cesium palladium fluoride CsPd2F5 in C2/c, neutral F monovacancy (VF) (site 2 of 2), 32-atom supercell, referenced to the pure elements / HSE06 (remark: doubtful: it includes the strain energy of another functional's geometry) / defect formation energy: -0.5 eV
In3GaSb4 in C2, neutral Sb interstitial, 24-atom cell, from the pure elements / PBEsol (remark: doubtful: a label or description may not fit the structure that was computed) / defect formation energy: 1.1 eV